We ran r²SCAN on a 2D sheet of WSeTe (two layers, parallel, Te over a hollow) (remark: doubtful) and found that its electron affinity is 4.47 eV.
When a 2D sheet of Bi$_{2}$SeTe$_{2}$ (two layers, turned 180°, Te over Te) is calculated with vdW-DF-cx, the electron affinity is 4.50 eV.
We ran PBE0@PBE on a 2D sheet of indium monosulfide (InS) (two layers, parallel, S over S) and found that its electron affinity is 4.06 eV.
When a 2D sheet of ZrSeTe is calculated with GGA-PBE (remark: doubtful), the electron affinity is 5.06 eV.